According to r²SCAN, an O atom (bonded to 2 In and 1 Zn; 3.49 Å from the defect) at interstitial H (charge -1; as a hydroxyl; nearest metals Zn at 2.5 Å, In at 2.7 Å, In at 2.7 Å, Zn at 3.1 Å and In at 3.3 Å) in amorphous InGaZnO4 of low density (5.24 g/cm³) (remark: not checked against measurements; a learned potential made the glass; it may ionize in a larger cell; metals trap two of the electrons, and in HSE06 such forms are almost never as stable as charge +1; includes a lasting rearrangement of the glass; without the cell's charged background, about 0.2 eV higher per unit of positive charge; with the core hole its sign may differ) has an initial-state O 1s binding-energy shift (relative to its element's mean in the defect-free film) of -0.90 eV and an initial-state O 1s binding-energy shift (relative to the same atom without the defect) of -0.35 eV.